rev-vdW-DF2 run on Al(CH₃)BrCl adsorbed on the Al-terminated Al₃Ta(110) surface finished: shortest Al-Ta distance (adsorbate Al, surface Ta) = 2.80 Å, minimum Al(ads)-Al(surf) bond distance = 2.99 Å, shortest Br-Al distance (adsorbate Br, surface Al) = 2.52 Å, shortest Cl-Al distance (adsorbate Cl, surface Al) = 2.35 Å, Al–Br bond length in the adsorbate = 2.57 Å, Al–C bond length in the adsorbate = 1.98 Å
rev-vdW-DF2 run on AlMe2Cl adsorbed on bare θ-TaN(0001), ending in Ta, associative (non-dissociative) adsorption at 1.12 nm⁻² (remark: the surface is metastable, as it has a lower form; at best metastable, as a reacted form is lower in r2SCAN+rVV10) finished: shortest adsorbate–surface Al–Ta distance = 2.74 Å